Calculated properties

* interstitial H in non-crystalline SnO2, 156-atom sample no. 5: DD-PBE0 + transition-state theory with r2SCAN prefactors (remark: a learned potential made the glass; the activation energy is too high, to judge by measurements on In-Ga-Zn oxides) activation energy of the defect's diffusivity (charge +1, 100 to 400 °C) 1.08 eV, log10 of the diffusivity's Arrhenius prefactor in cm²/s (charge +1, 100 to 400 °C) -1.5